PET-OMat-S (machine-learned potential) predicts that Hf$_2$ZrNi$_4$Ge$_2$Si$_2$ (Imm2, no. 44) has a G$_{VRH}$ of 88.42 GPa, a Young's modulus (Voigt–Reuss–Hill average) of 224.0 GPa, a largest normal-mode wavenumber at the simulation cell's Brillouin-zone center of 395.7 1/cm, a mixing enthalpy with respect to Immm Zr$_3$Ni$_4$Ge$_2$Si$_2$ and Immm Hf$_3$Ni$_4$Ge$_2$Si$_2$ of 6.354 meV/atom, an isotropic Poisson ratio (VRH) of 0.267 and a polycrystalline longitudinal sound velocity of 5.508 km/s. mBEEF predicts that V$_{\mathrm{La}}^{0}$ (site 4 of 5) in MgLa$_{14}$Bi (P4/mmm, no. 123) (pure-element reservoirs, 32-atom supercell) (remark: doubtful: it includes the strain energy of another functional's geometry) has an energy of formation of 1.49 eV. SOGGA predicts that Si$_{\mathrm{Ga}}$ in MgZrGa$_2$ (P4/mmm, no. 123) (1 out of 16) (remark: doubtful: it includes the strain energy of another functional's geometry) has a substitutional energy of 0.25 eV. BLYP gives Ta substituting for Ti (next to 4 Al and 8 Co) in Ti2NbCo6Al3 (Pmm2) (1 in 8) (remark: doubtful: it includes the strain energy of another functional's geometry) a substitutional energy of 0.92 eV. HISS predicts that Ta$_6$PdRhPt$_4$ (I4/mmm, no. 139) has a near-Fermi-level density of states (DOS, window half-width ≈ 0.4 eV) of 0.418 states/eV per atom. PET-OMat-S (machine-learned potential) gives HfZr$_3$Ti$_2$Ni$_2$ (I4mm, no. 107) an enthalpy of formation of -0.19 eV/atom. optB88-vdW gives HfTa$_2$TiO$_8$ (Cm, no. 8) a near-Fermi-level density of states (DOS, window half-width ≈ 0.4 eV) of 0.271 states/eV per atom. r²SCAN+SOC gives the (0001) face of Pd$_3$AuSn$_2$Sb$_6$ (R$\bar{3}$, no. 148) (film 11.3 angstroms in thickness) a near-Fermi-level density of states (DOS, window half-width ≈ 0.2 eV) of 0.420 states/eV per atom. r²SCAN+D3(BJ) predicts that P substituting for S (site 5 of 6) in HfZrPtS6 (P3m1) (1 in 24) has a net spin magnetization integrated over the cell of 1 Bohr magnetons and a highest spin moment of any atom of 0.273 Bohr magnetons. DFT-r2SCAN predicts that Ta$_{\mathrm{Mo}}^{0}$ in Ta$_4$MoCr (P4/mmm, no. 123) (supercell of 24 atoms) has a mean radial shift ⟨Δr⟩ of the defect's first neighbours (negative if inward) of 0.031 Å and a maximum host-atom displacement of 0.031 Å. HSE12 predicts that In$_2$GaP$_3$ (Pmn2$_1$, no. 31) has a calculated largest energy gap near the Fermi level of 1.933 eV and a calculated E$_{LUMO}$ − E$_{HOMO}$ of 1.933 eV. DFT-PBEsol gives Co$_{\mathrm{Sn}}$ in NaCl-type stannous selenide (1 out of 16) (remark: doubtful: the moment doesn't fit the electron count, so bands are partly filled on this k-mesh) a calculated E$_{LUMO}$ − E$_{HOMO}$ of 0.000 eV. r²SCAN+D3(BJ) predicts that Zr2VSe6 (C2/m) has a bulk elastic modulus of 32 GPa. BEEF-vdW gives the (311) face of face-centered cubic platinum (film 4.7 angstroms in thickness) an E$_{vac}$ − E$_F$ of 6.01 eV. In the lab, Pt (Fm-3m) shows a work function of 5.65 eV (thermionic). DFT-HSE06 gives the (11$\bar{2}$0) face of RbCrVCl$_6$ (P312, no. 149) (film 9.3 angstroms in thickness) an ionisation energy of 6.04 eV. HSEsol gives the (100) surface of IrPt3 (P4/nmm) (8.2 Å film) a near-Fermi-level density of states (DOS, window half-width ≈ 0.2 eV) of 1.121 states/eV per atom. DFT-HSE06 gives the (311) face of Ag$_3$Te (Pm$\bar{3}$m, no. 221) (film 7.7 angstroms in thickness) a calculated minimum direct band gap of 0.671 eV. DFT-PBEsol gives the (100) face of Ag$_3$Cu (P4/nmm, no. 129) (film 4.3 angstroms in thickness) a near-Fermi-level density of states (DOS, window half-width ≈ 0.2 eV) of 0.289 states/eV per atom. DFT-r2SCAN predicts that the (110) face of W$_8$Mo (I4/mmm, no. 139) (film 6.7 angstroms in thickness) has a specific surface energy of 3.62 J m-2. optB88-vdW predicts that BaAu$_3$In$_3$ (Pmmn, no. 59) has a near-Fermi-level density of states (DOS, window half-width ≈ 0.4 eV) of 0.406 states/eV per atom. v2-sregTM gives Zn$_4$RuO$_6$ (R$\bar{3}$c, no. 167) a calculated energy band gap of 0.00 eV. DFT-HSE06 predicts that the (100) face of Mg$_4$CuZn (I422, no. 97) (film 6.5 angstroms in thickness) has a calculated energy band gap of 0.00 eV. PET-MAD-S 1.6 (machine-learned potential) predicts that the (11$\bar{2}$0) face of niobium gallium carbide MAX phase (film 7.8 angstroms in thickness) has a specific surface energy of 2.53 J m-2. GAM predicts that the (101) surface of CaPd4In2 (I4/mcm) (11.6 Å film) has an E$_{vac}$ − E$_F$ of 3.85 eV. DFT-PBEsol gives V$_{\mathrm{Rb}}^{0}$ (next to 6 K, 2 Rb and 6 Sb) in Rb$_3$K$_2$AgSb$_2$ (R$\bar{3}$m, no. 166) (pure-element reservoirs, 32-atom supercell) an energy of formation of 0.93 eV. DFT-HSE06 predicts that Ni substituting for Pt in L12 Fe3Pt (Pm-3m) (1 in 8) (remark: doubtful: the cells may be in different spin or electronic states, so their differences needn't come from the stated change) has a near-Fermi-level density of states (DOS, window half-width ≈ 0.4 eV) of 0.344 states/eV per atom, a near-E$_F$ spin polarization of -50.10 %, a net spin magnetization integrated over the cell of 78.11 Bohr magnetons and a highest spin moment of any atom of 3.289 Bohr magnetons. MACE-MPA-0 (machine-learned potential) gives Mn$_3$Al$_8$CdSi (Cm, no. 8) (far configuration) an energy change ΔE on forming the pair from isolated defects of 0.238 eV. DFT-PBEsol gives V$_{\mathrm{Al}}^{0}$ in Cr$_6$AlP (Pm$\bar{3}$, no. 200) (supercell of 32 atoms) a near-Fermi-level density of states (DOS, window half-width ≈ 0.4 eV) of 0.682 states/eV per atom. r²SCAN+D3(BJ)-ATM gives Au$_{\mathrm{Ge}}$ in a sheet of GeGaSbSe (1 out of 9) (remark: doubtful) a net spin magnetization integrated over the cell of 0.500 Bohr magnetons and a highest spin moment of any atom of 0.056 Bohr magnetons. SG4 predicts that the (100) face of BaSrSi (Pnma, no. 62) (film 4.2 angstroms in thickness) (remark: doubtful: it includes the strain energy of another functional's geometry) has a specific surface energy of 0.54 J m-2. DFT (LDA) gives BiSbSi$_2$O$_7$ (C2, no. 5) a volume of 13.1 Å³/atom. DFT-PBEsol predicts that Gd$_{\mathrm{Cd}}$ in B1 cadmium monoxide (1 out of 16) has an a-axis length of 4.717 Å, an average nearest-neighbor distance at the 6-coordinate dopant site of 2.323 Å and a ΔV$_{atom}$/V$_{atom}$ of 1.741 %.